| Crystal | Space group | System | Theory | Remark | Result |
|---|---|---|---|---|---|
| AgInGeS4 | I-4 | conduction-band electrons | r2SCAN+SOC | - | thermopower at 900 K for a doping level of 1e+18 cm⁻³ -474 μV K⁻¹; thermopower at 900 K for a doping level of 1e+19 cm⁻³ -280 μV K⁻¹; thermopower at 900 K for a doping level of 1e+20 cm⁻³ -116 μV K⁻¹ |
| InN | F-43m | electrons | HSE06+SOC | - | thermopower at 900 K for a doping level of 1e+18 cm⁻³ -192 μV K⁻¹; thermopower at 900 K for a doping level of 1e+19 cm⁻³ -129 μV K⁻¹ |
| magnesium dimolybdate (MgMo$_{2}$O$_{7}$) | P2$_{1}$/c, no. 14 | electrons | r2SCAN+SOC | - | thermopower at 900 K for a doping level of 1e+18 cm⁻³ -799 μV K⁻¹; thermopower at 900 K for a doping level of 1e+19 cm⁻³ -600 μV K⁻¹; thermopower at 900 K for a doping level of 1e+20 cm⁻³ -402 μV K⁻¹; thermopower at 900 K for a doping level of 1e+21 cm⁻³ -203 μV K⁻¹ |
| potassium tetraperoxoniobate (K$_{3}$Nb(O$_{2}$)$_{4}$) | I$\bar{4}$2m, no. 121 | holes | HSE06+SOC | The holes are so heavy that they may hop rather than move in bands, which the calculation assumes | thermopower at 900 K for a doping level of 1e+18 cm⁻³ 828 μV K⁻¹; thermopower at 900 K for a doping level of 1e+19 cm⁻³ 629 μV K⁻¹; thermopower at 900 K for a doping level of 1e+20 cm⁻³ 431 μV K⁻¹; thermopower at 900 K for a doping level of 1e+21 cm⁻³ 232 μV K⁻¹ |